Computed values

SiGe (Imm2) by PBE => calculated lowest direct bandgap 0.472 eV